Simulation summary

Task: estimate the r²SCAN result for Al substituting for Pd in MoSi2-type Ti2Pd (space group I4/mmm) (1 in 9).
Answer: length of lattice vector a 3.086 Å, c lattice constant 10.12 Å, avg. dopant–NN distance (8 neighbors) 2.775 Å and lattice volume change on a per-atom basis 0.776 %

Task: estimate the r²SCAN result for a neutral Zn vacancy (V_{Zn}) in HfIr2Zn (space group Fm-3m) (32-atom cell).
Answer: average outward displacement of the defect's nearest neighbors -0.011 Å and largest atomic shift in the host crystal 0.024 Å

Q: What does r²SCAN give for Ce2PbPd2(100) (space group P4/mbm) (3.9 Å film)?
A: The workfunction is 3.2 eV.

Task: estimate the HISS result for AlMg2NaS4(100) (space group I-42m) (15.0 Å film) (remark: doubtful: it includes the strain energy of another functional's geometry).
Answer: γ_surf 0.8 J/m²

Q: What does HSEsol give for a freestanding sheet of PdSe6WZr (space group Cm) (2 layers)?
A: The calculated energy band gap is 0.0 eV.

Task: estimate the WC result for a (100) film of Ta4Mo (about 11 Å thick ({210} on the underlying cubic axes), with Ni for the outermost Ta).
Answer: electronic density of states near the Fermi level (within about 0.2 eV) 1.035 states/eV per atom

Q: What does HSE give for ordered Hg0.5Zn0.5Se(100) (space group Pna2_1) (14.3 Å film)?
A: The E_vac − E_CBM is 4.5 eV.

Task: estimate the HSE result for a (110) film of RuPdGa2 (about 9 Å thick).
Answer: electronic density of states near the Fermi level (within about 0.2 eV) 0.285 states/eV per atom

Q: What does evGW@r2SCAN give for substitutional Pb on the Ca site (Pb_{Ca}) in CaAl2O4 (monocalcium aluminate) (space group P2_1/m) (1 in 4)?
A: The calculated widest band gap in the vicinity of the Fermi level is 6.566 eV and the calculated highest occupied to lowest unoccupied eigenvalue gap is 6.566 eV.

Q: What does vdW-DF3-opt2 give for AuIn2Ni2(100) (space group P4/mbm) (3.4 Å film) (remark: doubtful: it includes the strain energy of another functional's geometry)?
A: The γ_surf is 1.4 J/m².

Task: estimate the B3LYP result for CaCu3Si4O12 (space group Im-3).
Answer: calculated energy band gap 4.1 eV

Task: estimate the PBEsol+DMFT result for CrPd4(110) (space group I4/m) (12.9 Å film) (remark: not the ground state).
Answer: largest screened d-shell local moment in the paramagnetic phase 4.280 Bohr magnetons and maximum short-time (τ = 0) d-shell moment 4.378 Bohr magnetons

Q: What does HSE give for P substituting for Se in wurtzite MgSe (space group P63mc) (1 in 24)?
A: The calculated widest band gap in the vicinity of the Fermi level is 1.997 eV, the calculated highest occupied to lowest unoccupied eigenvalue gap is 1.425 eV, the total magnetic moment per cell is 1 Bohr magnetons and the max. atomic spin moment ms is 0.306 Bohr magnetons.
Measurements on undoped MgSe (zincblende, F-43m) find a band gap of 4.0 eV.

Q: What does r2SCAN+D3(BJ) give for a sheet of MoVS3Se (space group Pm) (1 layer) (remark: doubtful)?
A: The workfunction is 6.0 eV.

Q: What does HSE give for Au6Cu7(10-11) (space group R-3m) (12.6 Å film)?
A: The workfunction is 4.6 eV.

Q: What does rVV10 give for Br6Li2Pd (space group P-31m)?
A: The c33 is 26.40 GPa, the c44 is 1.13 GPa and the Poisson's ratio (Hill) is 0.356.